Simulation summary

clean Mo(110) surface, band of the antisymmetric deformation of CH3 bonded to Mo and Si (mixed with the umbrella of CH3 bonded to Mo and Si; the lower in wavenumber of 2 such; one mode per cell) at the reacting site before the step Cl* + SiMe3* → SiMe3Cl (earlier: SiMe3Cl dissociates at its bond to Cl), 1.1 nm² surface cell
functional: rev-vdW-DF2
remark: not checked against measurements
infrared intensity (per cell, field normal to the surface): 0.0 km/mol

α-cristobalite SiO2(101) with 4.9 single silanols per nm², band of the bend of OH bonded to Si (mixed with the motion of the slab's own bonds; Si-O stretch of OH bonded to Si; the lower in wavenumber of 2 such; 2 modes per cell) at the reacting site before the step O-HfCl3* + HCOOH → O-HfCl2(O2CH)* + HCl (earlier: HfCl4 binds at O-H and loses Cl as HCl), 1.6 nm² cell
functional: rev-vdW-DF2
remark: not checked against measurements; less sure, as it couples to atoms that were held
infrared intensity (per cell, field normal to the surface): 100 km/mol

clean Ru(0001) surface, band of the C-C stretch of CH bonded to two C and Ru (mixed with the bend of CH bonded to two C and Ru; the 3rd highest in wavenumber of 4 such; one mode per cell) at the reacting site after the step aniline → NHPh* + H* (aniline dissociates at a bond to H), 1.0 nm² surface cell
functional: r2SCAN+rVV10
remark: not checked against measurements; the product may have lower forms
infrared intensity (per cell, field normal to the surface): 0.0 km/mol

Ge(100)-(2×1) with the dangling bond of each dimer atom saturated by H, band of the antisymmetric deformation of CH3 bonded to N (mixed with the antisymmetric deformation of CH3 bonded to C; 2 modes per cell) at the reacting site after the step Ge-H* + Hf(NEtMe)4 → Ge-NEtMe* + HfH(NEtMe)3, 1.3 nm² surface cell
functional: PBEsol
remark: not checked against measurements; the product may have lower forms
infrared intensity (per cell, field normal to the surface): 3.4 km/mol

hydroxylated α-Al₂O₃(0001) with a bridging OH density of 15.3 nm⁻², band of the rock of CH3 bonded to Al (mixed with the bend of OH bonded to two Al; antisymmetric Al-C stretch of CH3 bonded to Al; the 3rd highest in wavenumber of 3 such; 7 modes per cell) at the reacting site after the step O-SiMe3* + Al2Me6 → O-Al2Me5* + SiMe4 (earlier: SiMe3(NMe2) binds at O-H and loses NMe2 as HNMe2), 1.4 nm² surface cell
functional: PBEsol
remark: not checked against measurements; the product may have lower forms; less sure, as it couples to atoms that were held; rough, from few k-points
infrared intensity (per cell, summed over both in-plane directions): 650 km/mol

otherwise H-terminated Si(001)-2×1, band of the antisymmetric deformation of GeH3 bonded to Si (one mode per cell) at the reacting site after the step Ge2H6(g) → GeH3* + GeH3* (at neighbouring atoms of two dimers in one row (bare Si and bare Ge)), 2.4 nm² surface cell
functional: r2SCAN+rVV10
remark: not checked against measurements; the product may have lower forms
infrared intensity (per cell, field normal to the surface): 1.7 km/mol

β-Si3N4(0001) with 6.0 NH2 and 6.0 NH per nm², band of the Si-N stretch of NH2 bonded to Hf and Si (4 modes per cell) at the reacting site before the step N-HfCl(NH2)2* + NH3 → N-Hf(NH2)3* + HCl (earlier: HfCl4 binds at N-H and loses Cl as HCl, then NH3 replaces the grafted group's Cl with NH2, releasing HCl (twice)), 1.5 nm² cell
functional: PBEsol
remark: not checked against measurements; less sure, as it couples to atoms that were held; rough, from few k-points
infrared intensity (per cell, summed over both in-plane directions): 560 km/mol

amorphous InGaZnO4 with 6.9 OH per nm², band of the antisymmetric W-F stretch of F bonded to W (the higher in wavenumber of 2 such; 2 modes per cell) at the reacting site after the step O-WF5* + H2O → O-WF4(OH)* + HF (earlier: WF6 binds at O-H and loses F as HF), 1.2 nm² cell
functional: r2SCAN+rVV10
remark: not checked against measurements; one small patch, and a learned potential made the glass; the product may have lower forms; less sure, as it couples to atoms that were held
infrared intensity (per cell, field normal to the surface): 19 km/mol